Task: estimate the r2SCAN result for cation-deficient wurtzite Ga0.75Sc0.25N with 4.17% of cation sites vacant to compensate O on 12.5% of anion sites (fully relaxed, single Ga34Sc12N42O6 SQS, single domain) (remark: the same calculation in r2SCAN+rVV10 missed its lab check).
Answer: piezoelectric tensor component d33 8.6 pm/V, piezoelectric tensor component d31 -3.2 pm/V, piezoelectric tensor component d15 -2.9 pm/V and d33,f (clamped film, along c) 5.83 pm/V

Q: What does PBE0-D3(BJ)//ωB97X-D3(BJ) give for the product-complex minimum on the gas-phase potential energy surface for the protolysis ZrF4 + HI → ZrF3I + HF (in the singlet electronic state) (remark: not checked against measurements)?
A: The H − H(separated reactants) at 298 K is -1.4 kJ mol⁻¹.

Task: estimate the PW6B95-D3(BJ)//ωB97X-D3(BJ) result for the entrance-channel complex of the gas-phase NbCl5 + SiCl3 → NbCl4 + SiCl4 abstraction (multiplicity = 2) (remark: not checked against measurements).
Answer: H − H(separated reactants) at 298 K -22.0 kJ mol⁻¹

Q: What does ωB97X-D3(BJ) give for gaseous [(ZnF2)2]⁻ (doublet, rearranged, anion of: zinc difluoride dimer)?
A: The vibrational zero-point energy is 0.213 eV, the lowest normal-mode frequency (harmonic) is 103 cm^-1 and the harmonic wavenumber of the highest-frequency mode is 570 cm^-1.